Calculated properties

RPBE at r²SCAN's lattice run on α-quartz SiO2 in P3221, vacancy of O next to interstitial H, charge +1, C1 symmetry, local vibrational mode: the highest of 2 found about its light atoms, mainly a stretch of Si-H (remark: further local modes may be missing) finished: harmonic wavenumber = 2311 cm-1
DFT (r2SCAN) run on low-density non-crystalline InGaZnO4 (mass density 5.24 g/cm³), Ga atom (bonded to 4 O; 3.72 Å from the defect) at an O vacancy (charge +2; the missing O was bonded to 2 In and 2 Zn; nearest metals In at 2.4 Å, Zn at 2.4 Å, Zn at 2.5 Å, In at 2.7 Å and Ga at 3.4 Å) (remark: not checked against measurements; a learned potential made the glass; without the cell's charged background, about 0.2 eV higher per unit of positive charge; with the core hole its sign may differ) finished: initial-state Ga 1s binding-energy shift (relative to its element's mean in the defect-free film) = 0.54 eV, initial-state Ga 1s binding-energy shift (relative to the same atom without the defect) = 0.14 eV
rev-vdW-DF2 run on scission of surface-bound CHCCHCCH into surface-bound CHCCH and CHC on Mo(321) finished: C-C distance in the transition state (breaking bond) = 1.95 Å, magnitude of the transition state's imaginary frequency (rigid slab) = 355 cm-1, net Bader charge on the adsorbate in the transition state = -2.77 e, zero-point correction to the forward barrier = -0.11 eV
PBEsol ΔSCF on r²SCAN+rVV10 geometries run on (-111)-oriented monoclinic HfO2 after surface hydroxylation (2.3 × 10¹⁴ terminal and 2.3 × 10¹⁴ bridging OH groups/cm²), F atom (bonded to 2 Hf of the surface) of reacted ClF3 (split into ClF2 (on Hf) and F (on Hf)), 0.76 nm⁻² coverage (remark: not checked against measurements; other products may be lower) finished: core-level F 1s binding-energy shift (relative to F bonded to Cl in gaseous ClF3, the mean over its unlike such atoms) = -3.33 eV
r²SCAN+rVV10 run on Ru(0001)-(2×2) with 0.25 ML of O in hcp sites, Al atom (bonded to 3 C, and to O of the surface) of intact adsorbed AlEt3, 0.99 nm⁻² coverage finished: bond length Al-C = 2.00 Å, bond length Al-O (to the surface) = 1.87 Å, height above the adsorbate-free surface's top heavy atom = 1.9 Å
PBEsol on HSE06 geometries run on diamond cubic Si in Fd-3m, Pt on Si's site next to interstitial C, charge +1, spin 1/2, about Cs symmetry, nucleus: Si with 4 Si at 2.34 to 2.37 Å, 3.43 Å from the atom with the most spin, mean of 2 alike (remark: the isotropic part lacks core polarization) finished: isotropic ²⁹Si hyperfine coupling a = -20.8 MHz, axial ²⁹Si hyperfine coupling b (A∥ = a + 2b) = -3.30 MHz
DFT (r2SCAN) run on K at the Σ5 (310)[001] symmetric tilt grain boundary in fcc Au, one solute atom per 0.54 nm² (remark: only its sign was checked against measurements) finished: Rice-Wang change in the work of separation per solute atom (negative if embrittling) (solute at its most stable site on either fracture surface) = -1.40 eV, change in the work of separation per area (solute at its most stable site on either fracture surface) = -0.42 J/m²
r²SCAN on HSE06 geometries run on α-Al2O3 in R-3c, interstitial N, charge +2, spin 1/2, about C1 symmetry (remark: a lower, rearranged state exists) finished: net spin on all the Al atoms = 0.03 electrons, net spin on all the N atoms = 0.66 electrons, net spin on all the O atoms = 0.31 electrons